DFT results

We ran rev-vdW-DF2//r2SCAN+rVV10 on the reaction ZrCl4* → Zr vacancy + ZrCl4(g) at a top Zr atom (originally bonded to 6 F; already out on the surface, 6.4 Å from its lattice site) on m-ZrO2(-111) fluorinated to 18.0 F per nm² (rebuilt surface structure, A_cell = 1.33 nm²) (remark: not checked against measurements; a state may be metastable; the surface has many rebuilt forms, and lower ones may exist; the surface is metastable, as it has a lower form) and found that its etch product desorption energy is 1.60 eV.
When the reaction Zn(HCOO)* + F* → ZnF(HCOO)(g) at the added Zn atom (originally bonded to 5 F) on (110) ZnF2 with one additional ZnF2 unit (1.65 nm² slab cell) is calculated with ωB97M-V//r2SCAN+rVV10 (remark: not checked against measurements), the etch product desorption energy is 2.83 eV.
We ran r2SCAN+rVV10 on the reaction Al(CF3COO)2* + F* → Al vacancy + AlF(CF3COO)2(g) at a top Al atom (originally bonded to 5 F) on fivefold-coordinated site on the α-AlF3 (01-12) surface (1.92 nm² slab cell) (remark: not checked against measurements; a state may be metastable) and found that its etch product desorption energy is 6.45 eV.
We ran RPBE//r2SCAN+rVV10 on the reaction Ga(HCOO)2* + F* → Ga vacancy + GaF(HCOO)2(g) at a top Ga atom (originally bonded to 5 F) on amorphous GaF3 (1.39 nm² cell) (remark: not checked against measurements; one site of one small amorphous model) and found that its etch product desorption energy is 1.28 eV.